formula	space group	case	functional	mean electron effective mass [m_e]
Al₃SbO₇	R3m	lattice parameters set to Al₃PO₇ values	TASK	0.72